DFT results

Ru(cyclo[CH2CHCHCHCHCH]) adsorbed at the (0001) face of Ru by rev-vdW-DF2 => shortest bond from adsorbate Ru to surface Ru 2.27 Å, shortest bond from adsorbate C to surface Ru 2.19 Å, longest C-C bond length within the adsorbate 1.53 Å, longest Ru-C bond length within the adsorbate 2.27 Å